Simulation summary

Mn5Si3-type Zr$_5$Si$_3$, tin on the silicon site, 1/12 substitution
functional: r²SCAN
density of states within about 0.4 eV of the Fermi level: 0.494 states/eV per atom

PdNb$_2$S$_4$Se$_2$ in C2/m, aluminum on the palladium site, 1/5 substitution
functional: r²SCAN
density of states within about 0.4 eV of the Fermi level: 0.154 states/eV per atom

IrGa$_2$O$_6$ in Pnnm, (010) facet, 10.3 Å thick film
functional: HSE
density of states within about 0.2 eV of the Fermi level: 0.216 states/eV per atom

CdAl$_2$SnO$_6$ in R3, neutral aluminum on the tin site, 40-atom simulation cell
functional: r²SCAN
mean outward shift of the defect site's first shell of neighbours: -0.100 Å
largest shift of a host atom: 0.139 Å

MnIr2Al4 in R-3m, (0001) surface, 6.7 Å film
functional: GGA-PBEsol
surface energy: 1.83 J/m2

LaBiO$_2$Se in P2$_1$/m
functional: SevenNet-l3i5 (machine-learned potential)
remark: without LO-TO splitting
highest zone-center phonon: 419 cm-1

Pd$_{13}$Al$_9$ in P$\bar{3}$m1, cobalt on the palladium site (site 1 of 4), 1/26 substitution
functional: HISS
density of states within about 0.4 eV of the Fermi level: 0.219 states/eV per atom
spin polarisation near the Fermi level: -0.17 %
net spin moment of the cell: 2.014 μB
largest spin moment on one atom: 2.024 μB

Ga$_6$AlP$_6$As in R3m, indium on the gallium site (site 3 of 6), 1/18 substitution
functional: SevenNet-0 (machine-learned potential)
substitution energy: 0.47 eV

RbAmO$_2$F$_2$ in R$\bar{3}$m, (11$\bar{2}$0) facet, 4.2 Å thick film
functional: LDA+U
magnetic moment: 0.67 μB/atom

BaBe$_2$N$_2$ in I4/mcm
functional: HSE
calculated band gap: 2.34 eV

Au$_3$Al$_2$ in Pnma, indium on the gold site (next to 6 Al and 4 Au), 1/24 substitution
functional: HSE12s
density of states within about 0.4 eV of the Fermi level: 0.191 states/eV per atom

Sc$_5$CN$_4$ in I4/m, (110) facet, 10.1 Å thick film
functional: GGA-PBEsol
work function: 3.66 eV

Y$_4$SnBi$_2$ in I$\bar{4}$2d, neutral yttrium interstitial, 28-atom simulation cell
functional: HSE
density of states within about 0.4 eV of the Fermi level: 0.738 states/eV per atom

Hf$_3$Si in Pm$\bar{3}$n
functional: r²SCAN
lattice constant a: 5.371 Å

ordered In$_{0.25}$Al$_{0.75}$P$_{0.25}$As$_{0.75}$ in R3m, titanium on the indium site, 1/4 substitution
functional: r²SCAN
net spin moment of the cell: 1 μB
largest spin moment on one atom: 0.772 μB

GaAlSe$_3$ in Cmc2$_1$
functional: r2SCAN+D3(BJ)
formation energy: -0.83 eV/atom